First-principles data

- an extra Ag atom in amorphous HfSiO4, charge -1, Fermi level at mid-gap, mean over cells' lowest sites: DD-PBE0 on r2SCAN geometries (remark: not checked against measurements; a learned potential made the glass) solution energy relative to a free silver atom 1.09 eV